Computed values

## Sr2BeSb2 (space group I-42d), (110) surface
r2SCAN+rVV10 results
surface energy σ: 0.68 J/m²

## orthorhombic antiperovskite Sr₃SiO, (110) slab
r2SCAN+rVV10 results
surface energy σ: 0.95 J/m²

## luzonite Ga₀.₇₅Al₀.₂₅As, (110) slab
r2SCAN meta-GGA results
surface energy σ: 0.75 J/m²

## Ge1 O1 Se2 Sr1 (space group #19), (001) slab
r2SCAN+rVV10 results
surface energy σ: 0.57 J/m²